Calculated properties

Ti2WB2 (space group P4/mbm), (100) surface, 12.0 Å film; HSE; calculated band gap 0.00 eV
orthorhombic PbBa$_{2}$F$_{6}$ (space group Immm, no. 71); HSE; calculated band gap 6.33 eV
rhombohedral CoTiSi$_{4}$ (space group R$\bar{3}$m, no. 166); HSE; calculated band gap 0.00 eV
orthorhombic ordered Hf$_{0.75}$Ti$_{0.25}$Bi (space group Pmmn, no. 59), sheet, 2 ML; HSE06+D3(BJ); calculated band gap 0.00 eV